DFT results

O-deficient, Ga-doped monoclinic ZrO$_2$ (P21/c), 6.25% of cation sites holding Ga and 1.56% of O sites empty for charge neutrality, clamped to the polar phase's (001) plane at +2% biaxial strain, in its own lowest orientation, one quasi-random Zr30Ga2O63 cell / r2SCAN meta-GGA (remark: not checked against measurements) / energy relative to the polar Pca21 film -72.9 meV per formula unit
polar orthorhombic (Pca21) ZrO2 with Ti on 12.5% of the cation sites, clamped to the polar phase's (111) plane at +2% biaxial strain, in its own lowest orientation, one quasi-random Zr28Ti4O64 cell / DFT (PBEsol) (remark: not checked against measurements; the polar phase is strongly distorted; the best-oriented polar phase is strongly distorted) / energy relative to the polar Pca21 film 0.0 meV per formula unit
polar orthorhombic HfO$_2$ (space group 29) with cation-site Gd at 6.25% and compensating O vacancies on 1.56% of the O sublattice, clamped to the polar phase's (001) plane at +2% biaxial strain, in its own lowest orientation, one quasi-random Hf30Gd2O63 cell / r2SCAN meta-GGA (remark: not checked against measurements) / energy relative to the polar Pca21 film -15.5 meV per formula unit
O-deficient, Ba-doped monoclinic ZrO$_2$ (P21/c), 6.25% of cation sites holding Ba and 3.12% of O sites empty for charge neutrality, clamped to the polar phase's (001) plane at -2% biaxial strain, in its own lowest orientation, one quasi-random Zr30Ba2O62 cell / DFT-LDA (remark: not checked against measurements) / energy relative to the polar Pca21 film -5.8 meV per formula unit
polar orthorhombic HfO$_2$ (space group 29) with cation-site Sr at 6.25% and compensating O vacancies on 3.12% of the O sublattice, clamped to the polar phase's (001) plane at +2% biaxial strain, in its own lowest orientation, one quasi-random Hf30Sr2O62 cell / DFT (PBEsol) (remark: not checked against measurements) / energy relative to the polar Pca21 film -17.9 meV per formula unit
Ga-doped antipolar orthorhombic Pbca ZrO$_2$ with 12.5% Ga on the cation sites and 3.12% charge-compensating O vacancies on the O sites, clamped to the polar phase's (111) plane at +2% biaxial strain, in its own lowest orientation, one quasi-random Zr28Ga4O62 cell / r2SCAN meta-GGA (remark: not checked against measurements; the polar phase is strongly distorted) / energy relative to the polar Pca21 film 55.8 meV per formula unit
Ca-doped antipolar orthorhombic Pbca Hf$_{0.5}$Zr$_{0.5}$O$_2$ with 6.25% Ca on the cation sites and 3.12% charge-compensating O vacancies on the O sites, clamped to the polar phase's (001) plane at 0% biaxial strain, in its own lowest orientation, one quasi-random Hf15Zr15Ca2O62 cell / HSE06 on r2SCAN+rVV10 geometries (remark: not checked against measurements) / energy relative to the polar Pca21 film -11.5 meV per formula unit
polar orthorhombic HfO$_2$ (space group 29) with cation-site Mg at 6.25% and compensating O vacancies on 3.12% of the O sublattice, clamped to the polar phase's (111) plane at -2% biaxial strain, in its own lowest orientation, one quasi-random Hf30Mg2O62 cell / r2SCAN meta-GGA (remark: not checked against measurements) / energy relative to the polar Pca21 film 0.0 meV per formula unit
tetragonal (P42/nmc) Hf0.5Zr0.5O2 with Sr on 6.25% of the cation sites and compensating vacancies on 3.12% of the O sites, clamped to the polar phase's (001) plane at -2% biaxial strain, in its own lowest orientation, one quasi-random Hf15Zr15Sr2O62 cell / r2SCAN+rVV10 (remark: this method missed its lab check; the tetragonal cell is distorted, and is tetragonal only on average) / energy relative to the polar Pca21 film -20.0 meV per formula unit
Y-doped antipolar orthorhombic Pbca HfO$_2$ with 6.25% Y on the cation sites and 1.56% charge-compensating O vacancies on the O sites, clamped to the polar phase's (001) plane at 0% biaxial strain, in its own lowest orientation, one quasi-random Hf30Y2O63 cell / DFT-LDA (remark: not checked against measurements) / energy relative to the polar Pca21 film -10.3 meV per formula unit
tetragonal HfO$_2$ (P42/nmc) doped with nitrogen on 3.12% of the anion sites, charge-balanced by oxygen vacancies on 1.56% of the O sites, clamped to the polar phase's (001) plane at -2% biaxial strain, in its own lowest orientation, Hf32O61N2 cell / HSE06 on r2SCAN+rVV10 geometries (remark: the same calculation in r2SCAN+rVV10 missed its lab check; the tetragonal cell is distorted, and is tetragonal only on average) / energy relative to the polar Pca21 film 38.9 meV per formula unit
tetragonal ZrO$_2$ (P42/nmc) doped with nitrogen on 3.12% of the anion sites, charge-balanced by oxygen vacancies on 1.56% of the O sites, clamped to the polar phase's (001) plane at 0% biaxial strain, in its own lowest orientation, Zr32O61N2 cell / HSE06 on r2SCAN+rVV10 geometries (remark: the same calculation in r2SCAN+rVV10 missed its lab check) / energy relative to the polar Pca21 film 25.6 meV per formula unit
Sr-doped antipolar orthorhombic Pbca Hf$_{0.5}$Zr$_{0.5}$O$_2$ with 3.12% Sr on the cation sites and 1.56% charge-compensating O vacancies on the O sites, clamped to the polar phase's (111) plane at -3% biaxial strain, in its own lowest orientation, one quasi-random Zr16Hf15SrO63 cell / r2SCAN meta-GGA (remark: not checked against measurements) / energy relative to the polar Pca21 film -27.1 meV per formula unit
monoclinic (P21/c) HfO2 with Ba on 6.25% of the cation sites and compensating vacancies on 3.12% of the O sites, clamped to the polar phase's (111) plane at +2% biaxial strain, in its own lowest orientation, one quasi-random Hf30Ba2O62 cell / r2SCAN+rVV10 (remark: not checked against measurements; the monoclinic phase is strongly distorted) / energy relative to the polar Pca21 film 29.7 meV per formula unit
ZrO$_2$, orthorhombic Pbca, antipolar, V_O site fraction 3.12%, uncompensated, clamped to the polar phase's (111) plane at 0% biaxial strain, in its own lowest orientation, Zr32O62 cell / DFT-LDA (remark: not checked against measurements) / energy relative to the polar Pca21 film -15.3 meV per formula unit
polar orthorhombic Hf$_{0.5}$Zr$_{0.5}$O$_2$ (space group 29) with cation-site Ba at 3.12% and compensating O vacancies on 1.56% of the O sublattice, clamped to the polar phase's (001) plane at -1% biaxial strain, in its own lowest orientation, one quasi-random Zr16Hf15BaO63 cell / DFT-LDA (remark: not checked against measurements) / energy relative to the polar Pca21 film 0.0 meV per formula unit
Ti-substituted Pbca Hf$_{0.5}$Zr$_{0.5}$O$_2$ (antipolar orthorhombic), Ti/(all cations) = 12.5%, clamped to the polar phase's (001) plane at -2% biaxial strain, in its own lowest orientation, one quasi-random Hf14Zr14Ti4O64 cell / HSE06 on r2SCAN+rVV10 geometries (remark: not checked against measurements) / energy relative to the polar Pca21 film -28.9 meV per formula unit